At the PET-OMat-S (machine-learned potential) level, AuAlSe2 (R-3m, rhombohedral) shows a volume of 23.7 Å³ per atom.